We ran DFT-LDA on $\mathrm{Cu_{Ir}}$ in tetragonal Mg$_{4}$IrZn [#140] (1 in 8) (remark: doubtful: it includes the strain energy of another functional's geometry) and found that its substitution energy is 1.20 eV.
We ran GGA-PBEsol on Pd substituting for Pt (14-fold site) in Pt3Ni4Ge4 [P3m1] (1 in 9) and found that its substitution energy is -0.13 eV.
We ran optB88-vdW on Tl substituting for Al in Zr3In2Al [P4/mmm] (1 in 4) (remark: doubtful: it includes the strain energy of another functional's geometry) and found that its substitution energy is 0.98 eV.
When $\mathrm{C_{N}}$ (site 1 of 3) in monoclinic Zr$_{6}$N$_{5}$ [#12] (1 in 15) is calculated with GGA-PBEsol, the substitution energy is 1.54 eV.
When $\mathrm{Sn_{Al}}$ in tetragonal La$_{3}$Al$_{2}$O$_{7}$ [#139] (1 in 8) is calculated with optB88-vdW (remark: doubtful: it includes the strain energy of another functional's geometry), the substitution energy is 7.94 eV.
We ran BEEF-vdW on $\mathrm{In_{Ga}}$ (4-fold site) in orthorhombic Sr$_{2}$Zn$_{4}$Ga$_{3}$Ge [#21] (1 in 9) (remark: doubtful: it includes the strain energy of another functional's geometry) and found that its substitution energy is 0.26 eV.
We ran PET-MAD-S 1.6 (machine-learned potential) on $\mathrm{Sc_{Ta}}$ in tetragonal TaNb$_{2}$W$_{5}$ [#139] (1 in 4) and found that its substitution energy is 0.77 eV.
When $\mathrm{In_{Pd}}$ in trigonal Zr$_{3}$PtPd$_{2}$Zn$_{3}$ [#157] (1 in 6) is calculated with PET-MAD-S 1.6 (machine-learned potential), the substitution energy is 1.28 eV.